Calculated properties

near-interface V_O in a HfO2/SiO2/Si(110) heterostructure, within the amorphous HfO2 layer, at a distance of 4.8 Å from its first boundary with SiO2 (interface 2), site with 3 nearest-neighbor Hf
functional: DFT-HSE06
remark: one site in one model; one charge is only metastable; this method missed its lab check; includes rebonding
E − Ev of Si for the vertical 0 → +1 transition: 0.34 eV
Franck-Condon shift in the final state of the 0 → +1 charge transition: 0.90 eV
ΔQ (+1/0): 11.6 amu^½ Å

hydrogen-passivated Si(100)-2×1 surface with a single H on every dimer atom, O atom (in C3H6O2; bonded to C, and to Si of the surface) of reacted EtCOOH (inserted into a surface Si-Si bond), areal coverage of 0.85 per square nanometer
functional: PBEsol ΔSCF on r2SCAN+rVV10 geometries
remark: not checked against measurements; other products may be lower
core-level O 1s binding-energy shift (relative to O bonded to C in gaseous EtCOOH): -1.69 eV

amorphous SiOCN with 11% H (modelled as Si40O40N18C10H14), reaction Si-C + H2O → Si-OH + H-C of one molecule with one Si-C bond, mean over 3 typical bonds
functional: rev-vdW-DF2 on r2SCAN+rVV10 geometries
remark: the same calculation in r2SCAN+rVV10 missed its lab check on reaction energies; the glass is a bond-switching model
net reaction energy E_rxn (reference: molecule in vacuum and empty glass matrix, negative values favorable): 0.05 eV

4H-SiC in P63mc, tantalum interstitial defect, 4H polytype, charge 0, spin 1/2, about C3v symmetry, nucleus: Si with 4 C at 1.87 to 1.89 Å, 3.68 Å from the atom with the most spin, mean of 3 alike
functional: r2SCAN on HSE06 geometries
remark: the isotropic part lacks core polarization
isotropic ²⁹Si hyperfine parameter A_iso: -9.20 MHz
axial component b of the ²⁹Si hyperfine tensor (A∥ = a + 2b): -0.91 MHz

water-solvated cation C2H8NO⁺, singlet, protonated at alcohol O and amine N; ligand, in any protonation state: ethanolamine
functional: ωB97M-V/SMD//B3LYP-D4 with 12 explicit outer waters
mean net charge of the outer water shell from IAO population analysis: 0.12 e

cleavage of the Ge–Ge bond in the Ge cluster model GeF3-GeH3 by aqueous OH⁻, 3 additional explicit water molecules, 1 M etchant, associative mechanism
functional: r2SCAN-D4/SMD//B3LYP-D4
remark: this method missed its lab check
G_rel of the reactant complex (RC) at 25 °C, with the infinitely separated reactants set to zero: 31.5 kJ/mol
Gibbs energy of the addition intermediate at 25 °C measured from the isolated reactants: -65.1 kJ/mol
Gibbs energy of the second transition state relative to the separated reactants (Ge-O forms, Ge-Ge breaks and H transfer, 25 °C): 60.1 kJ/mol
ΔGPC relative to isolated reactants (T = 25 °C): -74.6 kJ/mol

reaction of SiH2Cl2 with SiHCl3 to form SiH2ClSiCl3 and HCl in the gas phase
functional: ωB97X-D3(BJ)
bond length r(Si–Cl) (reactant 1, reacting bond): 2.04 Å
Mayer bond index for the Si-Cl bond that reacts in the first reactant: 1.18
Hirshfeld charge of Si in the first reactant: 0.35 e
R_H–Si (reacting bond in reactant 2): 1.47 Å
Mayer's bond order for the reacting hydrogen-silicon bond in the second-listed reactant: 0.94

O guest atom in an interstitial hole of the asymmetric 86° (8 -9 1 5)/(4 -3 -1 -15) grain boundary of A3 (hcp) Ru, site ranked 11 of 143 by stability with a machine-learned interatomic potential (1 = most stable), 0.97 solute atoms/nm²
functional: DFT-r2SCAN
remark: not checked against measurements
segregation energy E_seg, referenced to the lowest-energy site in bulk Ru (negative means segregation is favorable): -1.83 eV